## monoclinic ZrO2 in P21/c, Hf on Zr's site next to Ti on Zr's site, charge -1, spin 1/2, about C1 symmetry, nucleus: Zr with 7 O at 2.06 to 2.29 Å, 3.43 Å from the atom with the most spin
PBEsol on HSE06 geometries results
remark: hardly checked against measurements for such a metal; the isotropic part is numerically unsure by about 3 MHz; the isotropic part lacks core polarization
a_iso(⁹¹Zr): -5.20 MHz